Computed values

With MACE-MPA-0 (machine-learned potential), we obtain for Br2O4Sn3Te (Amm2) (remark: doubtful: it relaxed to a cell whose proportions differ from the given one's by over 8%) a formation energy of -1.24 eV/atom.
Calculations on Sb2ScY (P-3m1) with HSEsol yield a calculated energy gap of 0.00 eV.
With PBEsol, we obtain for an Er atom occupying a Hf lattice site in HfO8Si2Ti (Pm) (site fraction 1/4) a unit-cell edge length a of 4.413 Å, a b lattice parameter of 2.896 Å, a unit cell dimension c of 9.060 Å, an average bond length at the dopant site (6 nearest neighbors) of 2.120 Å and a per-atom volume change ΔV/V0 of 0.688 %.
Calculations on a neutral S monovacancy in S2SeTe2Zn5 (I-4m2) (30-atom simulation cell) with HSE06 yield a mean outward displacement of first-shell atoms from the defect site of 0.060 Å and a greatest distance moved by any host atom of 0.787 Å.
Measurements on undoped MgO3Ti (geikielite, R-3) find a band gap of 3.7 eV. Calculations on a neutral Ti monovacancy in MgO3Ti (P-1) (30-atom simulation cell) with DD-RSH-CAM (remark: doubtful) yield a calculated largest eigenvalue gap in the neighborhood of the Fermi level of 2.564 eV.
With PBEsol, we obtain for a (11-20)-oriented surface of CoO2Pd delafossite (5.6 Å thick) a γ_surf of 1.73 J m⁻².
With PBEsol, we obtain for a Sn atom occupying an In lattice site (site 1 of 3) in In5TaTi6 (Cmmm) (20% Sn doping) a density of states within about 0.4 eV of the Fermi energy of 0.927 states/eV per atom.
As measured, AuSn (P63/mmc) has a band gap of 0 eV (B8_1, a metal, no gap). Calculations on δ-AuSn (P63/mmc) with r2SCAN yield a calculated energy gap of 0.00 eV.
With optB88-vdW, we obtain for a neutral C vacancy (site 1 of 3) in Nb5WC3N3 (P3m1) (48-atom cell, from the pure elements) (remark: doubtful: it includes the strain energy of another functional's geometry) an energy of formation of 1.33 eV.
With r2SCAN, we obtain for a (100)-oriented surface of AlCu4Zn4 (I4/mmm) (7.8 Å thick) a γ_surf of 1.41 J m⁻².
With r2SCAN, we obtain for MgSc2Si2 (P4/mbm) a unit-cell edge length a of 6.889 Å and a unit cell dimension c of 3.927 Å.
With r2SCAN+rVV10, we obtain for a Ta atom occupying a Co lattice site in L12 CoPt3 (site fraction 1/8) (remark: doubtful: it includes the strain energy of another functional's geometry) an energy of substitution of -2.68 eV.